Simulation summary

| Formula | Space group | Functional | Remark | Result |
|---|---|---|---|---|
| SrHf₇O₁₅ | P1 | hybrid DFT (HSE06) | - | calculated Eg^dir 5.94 eV; calculated Eg^SOC 5.93 eV; calculated min. direct gap (incl. SOC) 5.93 eV |
| Cr₂MnAuN | Pmm2 | DFT (r2SCAN) | - | C44 83.2 GPa; C55 76.1 GPa; C66 80.8 GPa |
| Ba₃Y₂ReO₉ | P-3m1 | DFT (r2SCAN) | - | 5p orbital population per Ba atom (occupied states) 5.9; mean energy of the filled barium 5p states measured from the Fermi level -13.13 eV; 4d orbital population per Y atom (occupied states) 1.3; mean energy of the filled yttrium 4d states measured from the Fermi level -3.98 eV; 5d orbital population per Re atom (occupied states) 4.0; mean energy of the filled rhenium 5d states measured from the Fermi level -6.35 eV |
| La₃Au₈In₃ | Immm | DFT (r2SCAN) | - | calculated bandgap energy 0.00 eV |
| La₄GeP₂Se | P2/m | r²SCAN+rVV10 | metallic, and in good metals electrons carry most of the heat | ratio of bulk modulus to shear modulus 1.70; longitudinal speed of sound 4.77 km/s; transverse elastic wave velocity vt 2.74 km/s; mean sound speed 3.04 km/s; θD 296 K; amorphous limit of the lattice thermal conductivity 0.61 W/m·K |
| La6Zn5 | Immm | DFT (r2SCAN) | - | g(EF) 1.05 per eV per atom |
| C12H16FNO5 | P21 | r²SCAN+rVV10 | - | 2p orbital population per N atom (occupied states) 3.8; mean energy of the filled nitrogen 2p states measured from the valence band edge -5.33 eV; 2p orbital population per F atom (occupied states) 5.3; mean energy of the filled fluorine 2p states measured from the valence band edge -6.27 eV |
| Cu₃CdCl₈ | C2/m | r²SCAN+U+rVV10 | - | 3d orbital population per Cu atom (occupied states) 9.3; mean energy of the filled copper 3d states measured from the valence band edge -3.59 eV; 4d orbital population per Cd atom (occupied states) 10; mean energy of the filled cadmium 4d states measured from the valence band edge -6.98 eV; 3p orbital population per Cl atom (occupied states) 5.5; mean energy of the filled chlorine 3p states measured from the valence band edge -2.28 eV |